{"formula": "Y2I3", "sg": "C2/m", "xc": "r2SCAN+rVV10", "avg. Bader vol. (Y) [Å3]": 23.7, "avg. Bader vol. (I) [Å3]": 48.5}
{"formula": "Y2Rh3Zn", "sg": "R-3m", "xc": "DFT (r2SCAN)", "avg. Bader vol. (Y) [Å3]": 15.0, "avg. Bader vol. (Rh) [Å3]": 20.7, "avg. Bader vol. (Zn) [Å3]": 13.5}
{"formula": "NiMn2N2", "sg": "I4/mmm", "xc": "DFT (r2SCAN)", "avg. Bader vol. (Ni) [Å3]": 12.1, "avg. Bader vol. (Mn) [Å3]": 8.4, "avg. Bader vol. (N) [Å3]": 9.8}
{"formula": "C2H8ClNS", "sg": "P21/c", "xc": "r2SCAN+rVV10", "avg. Bader vol. (C) [Å3]": 8.5, "avg. Bader vol. (H) [Å3]": 5.1, "avg. Bader vol. (N) [Å3]": 12.5, "avg. Bader vol. (S) [Å3]": 26.5, "avg. Bader vol. (Cl) [Å3]": 33.5}